Within SCAN0, trigonal RaSr2Cd6As6 (P-31m) (remark: doubtful: it includes the strain energy of another functional's geometry) is found to have an energy of mixing from RaCd2As2 and SrCd2As2 in the P-3m1 structure of 11.66 meV/atom.
Ra2SrCd6As6 (P-31m) was studied in LAK (remark: doubtful: it includes the strain energy of another functional's geometry), where its energy of mixing from RaCd2As2 and SrCd2As2 in the P-3m1 structure equals 11.99 meV/atom.